[PBEsol] Ir2InGe in P4/mmm: E_f = -0.1 eV per atom